| crystal | system | functional | remark | ¹⁷O NMR quadrupolar coupling parameter C_Q [MHz] |
|---|---|---|---|---|
| low-density amorphous InGaZnO4 (5.53 g/cm³) | O atom (bonded to 4 In; 2.91 Å from the defect) at an O vacancy (charge +2; the missing O was bonded to 2 In and 2 Zn; nearest metals In at 2.0 Å, Zn at 2.5 Å, In at 2.6 Å, Zn at 3.1 Å and Zn at 3.3 Å) | LAK on r2SCAN geometries | such values missed their lab check; a learned potential made the glass; includes a lasting rearrangement of the glass | 2.61 |